Crystal; Case; Method; Remark; Result
amorphous mixed oxide of indium, gallium and zinc in the atomic proportions 1:1:2; "In atom (with a share of the trapped electrons; neighbours O at 2.15, 2.24, 2.25 and 2.37 Å; nearest metal Ga at 2.76 Å; 2.87 Å from the defect) at interstitial H (charge -1; as a hydroxyl; nearest metals Zn at 2.4 Å, In at 2.6 Å, In at 2.7 Å, Ga at 2.9 Å and Zn at 2.9 Å)"; LAK on r2SCAN geometries; "such values missed their lab check, which had only other elements; a learned potential made the glass; it may ionize in a larger cell; metals trap two of the electrons, and in HSE06 such forms are almost never as stable as charge +1; includes a lasting rearrangement of the glass; the sign means little, as η is near 1"; "QCC C_Q for In-115 -227 MHz; η_Q 0.81"
an extra Li atom in amorphous Ta75Si25; relaxed from the largest voids, mean over sites; r2SCAN meta-GGA; a learned potential made the glass; "Bader charge of Li at its equilibrium site 0.78 e; V_Bader(Li) at the energy minimum 2.5 Å³; m_Li at the local minimum 0 μ_B; d_min(Li–X) at rest, X = any neighbouring atom 2.27 Å"